ZrRu2 [P63/mmc], (10-12) surface
functional: r2SCAN
surface energy per unit area: 2.5 J/m²

Au$_{2}$Ba$_{3}$(0001) slab [R$\bar{3}$]
functional: r2SCAN
surface energy per unit area: 0.4 J/m²